Within PBE, ordered In0.75Ga0.25P in No. 8 (under biaxial strain of +1.5% in the (001) plane, other dimensions fixed) is found to have a mean nearest-neighbor separation of 2.508 Å, a minimum distance from P to its nearest neighbors of 2.441 Å and a maximum first-shell P–neighbour separation r_max of 2.623 Å.